{"compound": "LiTl₂YCl₆", "space_group": "Fm3̄m, #225", "method": "DFT (r2SCAN)", "electronic permittivity": 3.51}
{"compound": "Ca2ZnP2", "space_group": "Cmc21", "method": "DFT (r2SCAN)", "magnetic moment [μB/atom]": 0.00}
{"compound": "K₂PdAs₂", "space_group": "Cmcm, #63", "method": "DFT (r2SCAN)", "static dielectric constant": 11.9}
{"compound": "RbKSe₃", "space_group": "Cmc2₁, #36", "method": "r2SCAN+rVV10", "volume [Å³/atom]": 31.4}
{"compound": "VGa3", "space_group": "I4/mmm", "method": "DFT (r2SCAN)", "energy above competing phases [meV/atom]": 43, "states at Fermi level [per eV per atom]": 0.19}
{"compound": "CaMg₂Hg", "space_group": "Cmcm, #63", "method": "r2SCAN, from the optical spectrum", "plasma energy of the free electrons [eV]": 4.91}
{"compound": "LiBa₂CuP₂", "space_group": "Pnma, #62", "method": "DFT (r2SCAN)", "density [g/cm³]": 4.60, "energy above competing phases [meV/atom]": 14, "cohesive energy [eV/atom]": 3.70}
{"compound": "Pt₂SeS₃", "space_group": "R3̄m, #166", "method": "r2SCAN, of the electrons alone, at long wavelengths", "birefringence": 1.189, "refractive index": 3.476}